Computed values

r2SCAN meta-GGA run on monoclinic MgBePN3 (space group #9) finished: calculated E_gap = 5.5 eV
r2SCAN+rVV10 run on triclinic YC3N5 (space group #2) finished: ΔEf = -0.6 eV per atom
PBEsol+DMFT at 600 K with a fixed double counting, paramagnetic run on tetragonal Sc3Ni4Pd8In (space group #139), double counting: fixed, kelvin: 600 finished: DMFT bandgap Eg in the PM phase = 0.0 eV, DMFT quasiparticle mass enhancement m*/mb = 1.60, linear specific-heat coefficient γ (DMFT, per f.u.) = 55.4 mJ/(mol K²), largest persistent on-site moment along one axis in the paramagnetic DMFT solution = 0.30 μ_B, highest DMFT-calculated instantaneous local moment along the quantization axis = 1.00 μ_B
r2SCAN+rVV10 run on LaNbF7 (space group P-1) finished: atomic volume = 13 Å3/atom